orthorhombic Ag3Sn (Pmmn, orthorhombic), D0a, cell axes b < c < a, (001) plane sheared toward [010], stress-free in all other components; r²SCAN; distance between the Ag-Sn neighbours that the load stretches most (at 12.2% shear strain) 3.307 Å; distance between the Ag-Sn neighbours that the load stretches most (at 13.1% shear strain) 3.345 Å; distance between the Ag-Sn neighbours that the load stretches most (at 14% shear strain) 3.393 Å